With G0W0+BSE, we obtain for barium cadmium tantalate [P-3m1, #164] a binding energy E_bind of the lowest momentum-direct exciton of 0.734 eV, an optical gap (lowest bright exciton) of 4.922 eV and a BSE refractive index at 589 nm of 2.191.
When unstrained SiO2 (quartz, P3121) is measured, the refractive index is 1.543 (single crystal, at 755 nm). When unstrained SiO2 (α-quartz, P3121) is measured, the exciton binding energy is 0.6 eV (single crystal, approximate, absorption edge minus first exciton peak). Calculations on silicon dioxide [C2, #5] (biaxial ε∥ = -2.4%, (010) plane) with G0W0+BSE yield a binding energy E_bind of the lowest momentum-direct exciton of 1.306 eV and a BSE refractive index at 589 nm of 1.481.
With HSE06+BSE, we obtain for CdZrF6 [Fm-3m] (at 16 GPa) a binding energy E_bind of the lowest momentum-direct exciton of 2.257 eV, an optical gap (lowest bright exciton) of 6.373 eV and a BSE refractive index at 589 nm of 1.514.
Calculations on Li5HF4 [R-3m, #166] (+3% biaxial (0001) strain at constant perpendicular cell length) with HSE06+BSE yield a binding energy E_bind of the lowest momentum-direct exciton of 1.817 eV, an optical gap (lowest bright exciton) of 5.060 eV and a BSE refractive index at 589 nm of 1.597.